Simulation summary

Calculations on hafnium aluminum carbide (Hf₂Al₃C₄) (P6₃/mmc) with LDA yield a net magnetic moment of 0.00 μB/atom.

Calculations on Co3Pd2 (I4/mmm) with r²SCAN yield a net magnetic moment of 1.30 μB/atom.

Calculations on lithium zirconium nitride (LiZr₂N₃) (Immm) with r²SCAN yield a net magnetic moment of 0.00 μB/atom.

Calculations on cadmium zinc selenide (Cd₂ZnSe₃) (Imm2) with HSE yield a net magnetic moment of 0.00 μB/atom.